DFT results

* gas-phase reaction Al(NiPr2)3 → Al(NHiPr)(NiPr2)2 + propene: PBE0-D3(BJ) magnitude of the transition state's imaginary frequency 1177 cm-1, C-H distance in the transition state (breaking bond) 1.673 Å, N-C distance in the transition state (breaking bond) 1.556 Å, N-H distance in the transition state (forming bond) 1.162 Å